crystal, symmetry, case, theory, calculated band gap [eV]
Ru₃Pt₂Ni, No. 123, "(100) biaxial strain, ε = -0.75%", DFT-PBEsol, 0.0